Computed values

Calculations on tetragonal ZrS₂ (space group I4/m) with r2SCAN+rVV10 yield an average QTAIM atomic volume of Zr of 12.4 Å³ and an average QTAIM atomic volume of S of 30.0 Å³. Calculations on Cu8Al2Si (space group C2/m) with DFT (r2SCAN) yield a reflectance (λ = 450 nm) of 57 %, a reflectance (λ = 550 nm) of 57 %, a reflectance (λ = 633 nm) of 63 % and a reflectance (λ = 650 nm) of 64 %. With DFT (r2SCAN), we obtain for NiPd2As2 (space group Ibam) a second-order elastic constant C11 of 197 GPa, a second-order elastic constant C12 of 104 GPa, a second-order elastic constant C13 of 95.2 GPa, a second-order elastic constant C22 of 223 GPa, a second-order elastic constant C23 of 88.3 GPa and a second-order elastic constant C33 of 258 GPa. Calculations on La3GeC (space group Pmc21) with DFT (r2SCAN) yield an unscreened Drude plasma energy of 2.67 eV, a lowest principal unscreened plasma frequency of 2.27 eV, a lowest volume plasmon energy E_p of 12.53 eV, a solar absorptance at zero transmittance of 54 %, a light transmittance τ_v of a 10 nm layer of 29 % and a spectral extent of optical hyperbolicity of 0.00 eV. Calculations on monoclinic ErSm₂K₃S₆ (space group C2/m) with hybrid DFT (HSE06) (remark: 4f levels left out) yield a calculated direct gap E_g^dir of 3.56 eV. With r2SCAN shifted to the HSE06 gap + spin-orbit coupling, we obtain for hexagonal ordered WSe₀.₅S₁.₅ (space group P6̄m2) a refractive index at 589 nm (E ⊥ c) of 4.38 and a c-axis refractive index at 589 nm of 3.10. Calculations on monoclinic HfAgKSeS₂ (space group P2₁/m) with r2SCAN shifted to the HSE06 gap yield a calculated optical absorption onset relative to E_g of 1.05 eV, a direct absorption onset at α = 10 μm⁻¹ of 2.92 eV, a 589 nm absorption coefficient due to k-conserving transitions of 0.66 per μm and an ideal PCE at 0.5 μm absorber thickness (direct transitions only) of 15.0 %. With r2SCAN+U, we obtain for La2NiRhO6 (space group P21/c) an electron effective mass m_n* (density of states) of 14 m0, a conduction band effective density of states N_c at 300 K of 1.3e+21 cm⁻³, an energy separation to the next conduction band of the same spin of 0.00 eV, a hole mass of 19 m0, a hole density-of-states effective mass of 12 m0 and an effective density of states for holes at T = 300 K of 1.1e+21 cm⁻³. Calculations on rhombohedral Sn₃Co₂S₃ (space group R3̄) with DFT (r2SCAN) yield a Co 3d electron count per atom (filled states) of 8.0, a cobalt 3d band centre (filled states only, valence band top at zero) of -1.67 eV, a Sn 5s electron count per atom (filled states) of 1.5, a tin 5s band centre (filled states only, valence band top at zero) of -7.14 eV, a Sn 5p electron count per atom (filled states) of 2.2 and a S 3p electron count per atom (filled states) of 4.5. With r2SCAN+rVV10 shifted to the HSE06 gap, we obtain for monoclinic CuAcPbS₃ (space group P2₁/m) a calculated optical absorption onset relative to E_g of 0.35 eV, a direct absorption onset at α = 10 μm⁻¹ of 3.58 eV, a 589 nm absorption coefficient due to k-conserving transitions of 0.00 per μm and an ideal PCE at 0.5 μm absorber thickness (direct transitions only) of 10.2 %. Calculations on SrCa2ScSe4 (space group P2/m) with r2SCAN+rVV10 yield a L* value of 40, a CIELAB a* of 0.00, a CIE 1976 b* coordinate of -13 and a C*_ab of 13. With DFT (r2SCAN), we obtain for ScTiNi (space group Pnma) a resistivity–mean free path product along the worst axis of 30.7 ×10⁻¹⁶ Ω m². Calculations on PbAl2Si2O8 (space group C2/c) with DFT (r2SCAN) yield an electric field gradient V_zz at Pb of -11.6 ×10²¹ V/m² and a η of the EFG at Pb of 0.79. With DFT (r2SCAN), we obtain for monoclinic RuNbTi₄ (space group C2/m) an average QTAIM atomic volume of Ti of 12.5 Å³, an average QTAIM atomic volume of Nb of 22.0 Å³ and an average QTAIM atomic volume of Ru of 25.7 Å³. With DFT (r2SCAN), we obtain for rhombohedral Ag₂Ni₁₅La₂ (space group R3̄m) a DOS(E_F) of 1.08 per eV per atom. Calculations on PdAg3Au8 (space group P-1) with DFT (r2SCAN) yield a mean Bader effective charge Q_B of Pd of 0.04 e, a mean Bader effective charge Q_B of Ag of 0.27 e and a mean Bader effective charge Q_B of Au of -0.11 e. Calculations on monoclinic NdLaNa₂Se₄ (space group P2/m) with r2SCAN+rVV10 yield a ΔE_f of -1.99 eV/atom. Calculations on CaV2O5 (space group Pmmn) with r2SCAN+U shifted to the HSE06 gap yield a static index of refraction (electronic only) of 1.99, a high-frequency dielectric constant ε_∞ of 3.96, a 589 nm refractive index of 2.04, an optical birefringence (λ → ∞) of 0.169, a birefringence (λ = 589 nm) of 0.170 and an Abbe number of 26. With r2SCAN+rVV10, we obtain for Tl2S5 (space group P212121) a mean Bader effective charge Q_B of Tl of 0.63 e and a mean Bader effective charge Q_B of S of -0.25 e. Calculations on cubic Mn₃Mo₃N (space group Fd3̄m) with DFT (r2SCAN) yield an average volume per atom of 12.8 Å^3/atom. With DFT (r2SCAN), we obtain for Mn2CoB2 (space group Cmmm) an average volume per atom of 9.2 Å^3/atom. Calculations on orthorhombic In₂Ti (space group Cmmm) with DFT (r2SCAN) yield an electric field gradient V_zz at Ti of 1.64 ×10²¹ V/m², a η of the EFG at Ti of 0.63, a modulus of the titanium nuclear quadrupole coupling e²Qq/h of 9.80 MHz and a maximum titanium nuclear quadrupole resonance (NQR) frequency of 2.01 MHz. With DFT (r2SCAN), we obtain for monoclinic Zn₄PtMn (space group P2₁/m) a resistivity–mean free path product along the worst axis of 39.1 ×10⁻¹⁶ Ω m². Calculations on cubic Co₆Y₁₂Te (space group Im3̄) with DFT (r2SCAN) yield a Co spin moment magnitude (with SOC) of 0.95 μ_B and a total spin moment (SOC included) of 1.95 μB per formula unit.